DFT results

HgBa2CuO4 in P4/mmm, neutral O vacancy (5-fold site), 32-atom cell by DFT (PBEsol) → DOS within ~0.4 eV of E_F 0.114 states/eV per atom
Ge5SiC2 in P3m1, As substituting for Ge (next to 3 Ge and 1 Si), 1 in 20 by DFT-LDA → DOS within ~0.4 eV of E_F 0.166 states/eV per atom
NbS in #187 by SCAN → DOS within ~0.4 eV of E_F 0.576 states/eV per atom
Ga3AlAs2Sb2 in P3m1, Si substituting for Sb (site 2 of 2), 1 in 8 by DFT-LDA (remark: doubtful) → DOS within ~0.4 eV of E_F 0.084 states/eV per atom
BaReO3 in #194 by DFT (PBE) → DOS within ~0.4 eV of E_F 0.480 states/eV per atom
LiFe2ZnAs2 in Pmma by DFT (PBEsol) → DOS within ~0.4 eV of E_F 0.593 states/eV per atom
ZrCo6Si2Ge4 in P-6m2 by RPBE (remark: doubtful: the average over energy may be far from the value at the Fermi level itself, and can even change the other way) → DOS within ~0.4 eV of E_F 0.638 states/eV per atom
ZrN in #194 by DFT-LDA → DOS within ~0.4 eV of E_F 0.379 states/eV per atom